With r2SCAN+SOC, we obtain for neutral interstitial gold in PtAu<sub>7</sub> (Fm-3m, cubic) (32-atom cell, Pt-rich) a formation energy of 4.03 eV.
With DFT-PBEsol, we obtain for a neutral aluminum-on-gallium antisite defect (site 4 of 4) in Ga<sub>4</sub>Al<sub>3</sub>N<sub>7</sub> (Cm, monoclinic) (28-atom cell, from the pure elements) a formation energy of -1.73 eV.
With DFT-r2SCAN, we obtain for the neutral platinum vacancy (12-fold site) in Pt<sub>5</sub>InGe (P4/mmm, tetragonal) (28-atom cell, from the pure elements) a formation energy of 0.60 eV.
With SevenNet-l3i5 (machine-learned potential), we obtain for a neutral gallium-on-copper antisite defect in Ir<sub>4</sub>CuGa<sub>3</sub> (I4/mmm, tetragonal) (32-atom cell, from the pure elements) a formation energy of -0.64 eV.
Calculations on neutral interstitial boron in Nb<sub>2</sub>Mo<sub>3</sub> (R-3m, rhombohedral) (35-atom cell, Nb-rich) with SevenNet-0 (machine-learned potential) yield a formation energy of 0.16 eV.
With DFT-PBEsol, we obtain for the neutral calcium vacancy in CaYRhPd (F-43m, cubic) (32-atom cell, from the pure elements) a formation energy of 2.80 eV.
Calculations on a neutral copper-on-zirconium antisite defect in Zr<sub>2</sub>Cu<sub>2</sub>GeSiSb<sub>2</sub> (P-4m2, tetragonal) (32-atom cell, from the pure elements) with SevenNet-l3i5 (machine-learned potential) yield a formation energy of 2.38 eV.
Calculations on a neutral Pt-on-Sn antisite in ScRuPtSn (I-4m2) (32-atom cell, from the pure elements) with rev-vdW-DF2 (remark: doubtful: it includes the strain energy of another functional's geometry) yield a formation energy of 0.69 eV.
With SOGGA, we obtain for a neutral bromine-on-chlorine antisite defect in Cs<sub>3</sub>ClBr<sub>2</sub> (P-3m1, trigonal) (24-atom cell, from the pure elements) (remark: doubtful: it includes the strain energy of another functional's geometry) a formation energy of 0.18 eV.
Calculations on the neutral sulfur vacancy (3-fold site) in Tl<sub>2</sub>ZrS<sub>3</sub> (P2<sub>1</sub>/m, monoclinic) (24-atom cell, from the pure elements) with PET-OMat-S (machine-learned potential) (remark: doubtful: it includes the strain energy of another functional's geometry) yield a formation energy of 3.36 eV.
Calculations on the neutral antimony vacancy (site 2 of 6) in InAl<sub>5</sub>Sb<sub>6</sub> (Pm, monoclinic) (24-atom cell, from the pure elements) with r2SCAN+rVV10 (remark: doubtful: it includes the strain energy of another functional's geometry) yield a formation energy of 3.38 eV.
Calculations on neutral interstitial niobium in Y<sub>2</sub>Nb<sub>2</sub>C<sub>3</sub> (P-1, triclinic) (35-atom cell, from the pure elements) with r2SCAN+D3(BJ) yield a formation energy of 4.79 eV.